Calculated properties

When InGeS$_{3}$ in C2/m is calculated with evGW0@r2SCAN, the calculated band gap is 2.0 eV. We ran HSE06 on PtAl4Ga in P4/mmm and found that its lowest optical phonon at the zone centre (negative if imaginary) is 114.7 cm⁻¹. When InAl$_{3}$SbAs$_{3}$ in P3m1 (-2% (0001) biaxial strain) is calculated with r²SCAN, the volume is 25 Å³/atom. We ran SevenNet-0 (machine-learned potential) on Pb2AuCuS2F2 in P-4m2 and found that its formation energy is -0.9 eV/atom. We ran GGA-PBEsol on TaTi2O6 in P312 and found that its net magnetic moment is 0.1 μB/atom. We ran GGA-PBEsol on Y$_{6}$AgIn$_{5}$ in Cmmm (-0.8% axial strain in the [001] direction) and found that its volume is 25 Å³/atom. When ScNbMnFe in F$\bar{4}$3m is calculated with GGA-PBEsol, the volume is 14 Å³/atom. When InGa$_{4}$P$_{4}$Sb in Imm2 (-1% (001) biaxial strain) is calculated with HSE06, the volume is 23 Å³/atom. We ran GGA-PBEsol on Mn2RuInN in #123 and found that its net magnetic moment is 0.6 μB/atom. We ran GGA-PBEsol on Au$_{3}$VS$_{3}$Te in R3m and found that its elastic Debye temperature is 181.0 K. When Mn$_{2}$IrZn$_{2}$PtAl$_{2}$ in P$\bar{4}$m2 is calculated with GGA-PBEsol (remark: without LO-TO splitting), the highest zone-center phonon frequency is 318 cm-1. When In$_{3}$BP$_{3}$As in P3m1 is calculated with GGA-PBEsol, the formation energy is 0.1 eV/atom.